Computed values

hexagonal GaN, gallium vacancy next to a manganese atom occupying a gallium lattice site, charge -2, spin 3/2, about Cs symmetry, nucleus: Ga with 4 N at 1.94 to 1.95 Å, 3.2 Å from the atom with the most spin, mean of 2 alike, the lower in isotropic coupling's size of 2 such | r²SCAN on HSE06 geometries (remark: may be spin-contaminated) | ⁶⁹Ga nuclear quadrupole coupling eQV_zz/h -1.51 MHz | spin density integrated over the atom's Voronoi cell 0.008 electrons